Calculated properties

PBEsol gives monoclinic Mg$_{2}$AgAu$_{3}$Hg$_{10}$ [Cm] a DOS within ~0.4 eV of E$_{F}$ of 0.320 states/eV per atom.